DFT results

| Crystal | Symmetry | Theory | Result | experiment |
|---|---|---|---|---|
| CsCu3TiSe4 | Ama2, orthorhombic | DFT-PBE | formation energy -0.75 eV per atom | - |
| LiMnSnO4 | Imma, orthorhombic | DFT-PBE | volume 11.9 Å³ per atom | - |
| CoAsS | Pmn21, orthorhombic | DFT-PBE | density 6.16 g/cm³; energy above competing phases -83 meV/atom; cohesive energy 4.14 eV/atom; states at Fermi level 0.08 per eV per atom | CoAsS (cobaltite, Pca21): density = 6.33 g/cm³ (from specific gravity) |
| TiAl3 | P63/mmc, hexagonal | DFT-PBE | theoretical band gap 0.00 eV | TiAl3 (phase not stated): band gap = 0 eV (metallic, no gap) |